{"formula": "zinc-blende carborundum", "case": "Mn atom occupying a C lattice site, net charge +2 e, 3 unpaired e⁻, Mn relaxed off-site as in an interstitial-vacancy complex", "xc": "r2SCAN + T-matrix", "remark": "not checked against measurements; the defect's scattering is probably a little low; a charged defect's resonance can depend on the cell's size; leaves out scattering by the defect's spin or reorientation", "ν_res, lowest resonant scattering frequency of phonons, sharp or broad, from phase shifts [THz]": 4.0}
{"formula": "InGaZnO4", "sg": "P2/m", "case": "N_O-N_O pair, Ga and Zn ordered in rows, charge +2, spin 1, on the O site with 2 Ga and 2 Zn at a mean 1.99 Å and the O site with 3 In and 1 Zn at a mean 2.12 Å, about C1 symmetry, nucleus: Zn with 3 O at 1.96 to 2.00 Å and 1 N at 2.08 Å, 2.83 Å from the atom with the most spin", "xc": "PBEsol on HSE06 geometries", "remark": "the ground state is unsure; the isotropic part lacks core polarization", "⁶⁷Zn Fermi contact parameter a [MHz]": 36.4, "axial component (A∥ − A_iso)/2 of the ⁶⁷Zn hyperfine tensor [MHz]": 3.02}
{"formula": "ordered Hf0.5Zr0.5O2", "sg": "P21", "case": "Rh_Zr defect, ordered alloy", "xc": "r2SCAN", "remark": "the spin is unsure", "Rh local moment for q = -2 (PAW sphere) [μ_B]": 0.84}
{"formula": "subsurface interstitial N under the Si-terminated C49-TiSi2(021) surface", "case": "axes a < c < b, 1.2 N atoms/nm², most stable site up to 2.37 Å deep", "xc": "rev-vdW-DF2", "remark": "the real surface would probably be partly covered by its own adatoms", "maximum host-atom displacement Δr_max [Å]": 0.35, "elastic energy of the host crystal [eV]": 0.68}
{"formula": "gaseous SiF4(NHMe2)", "case": "name: (dimethylamine)tetrafluorosilicon", "xc": "G0W0@ωB97X-D3(BJ)//ωB97X-D3(BJ)", "remark": "not checked against measurements", "electron binding energy of occupied level 15, numbered downward from the highest with degenerate levels taken together [eV]": 22.6, "electron binding energy of occupied level 16, numbered downward from the highest with degenerate levels taken together [eV]": 24.3, "electron binding energy of occupied level 17, numbered downward from the highest with degenerate levels taken together [eV]": 30.2, "electron binding energy of occupied level 18, numbered downward from the highest with degenerate levels taken together [eV]": 36.0, "electron binding energy of occupied level 19, numbered downward from the highest with degenerate levels taken together [eV]": 37.3}
{"formula": "Al8Mo3", "sg": "C2/m", "case": "interstitial N next to a vacancy of Al, vacancy on the 4i Al site whose nearest neighbor is Al at 2.68 Å, cell with β = 101°", "xc": "RPBE + defect scattering theory", "remark": "not checked against measurements; only the initial slope, as a whole at.% may add far less", "Tr(Δρ0)/(3c) (c → 0) [μΩ cm per at.%]": 1570}
{"formula": "bare rutile SnO2(110)", "case": "ordered monolayer of the amine C12H27N (R-NH2 → RNH2*, R = dodecyl), 4.66 × 10¹⁴ molecules/cm², 2 per cell", "xc": "rev-vdW-DF2", "remark": "this kind of calculation missed its lab check; sensitive to the slab's thickness; such tilts were far too large; not every molecule is bonded to the surface", "mean chain tilt from the substrate normal [°]": 37.5}
{"formula": "reaction Cu(cod)* → Cu* + cod* on Al/Cu-terminated θ-CuAl2(101)", "case": "cod: 1,5-cyclooctadiene", "xc": "optB88-vdW//rev-vdW-DF2", "remark": "the same calculation in rev-vdW-DF2 missed its lab check; the saddle has no imaginary mode on a rigid slab; an earlier saddle may be higher", "transition-state energy relative to the adsorbed reactant [eV]": 0.05}